Computed values

At the HISS level, triclinic Zn$_2$Cd$_2$Se$_2$TeS in P1 shows a conduction-band effective mass of 0.15 m_e. According to DFT (PBEsol), orthorhombic Ga$_3$AlSb$_4$ in Amm2 (uniaxial strain ∥ [001]: +2.4%) has a total energy per atom referenced to zero strain of 3.001 meV/atom and a σ (uniaxial, tension positive) of 1.422 GPa. According to SG4, tetragonal In$_4$NPSb$_2$ in I$\bar{4}$ has an average volume per atom of 26.1 Å³/atom. As measured, unstrained YB2 (P6/mmm) has a band gap of 0 eV (metallic, no gap). According to hybrid DFT (HSE06), monoclinic yttrium diboride in C2/m (at the lattice parameters of YC$_2$) has a computed band gap E$_g$ of 0.00 eV.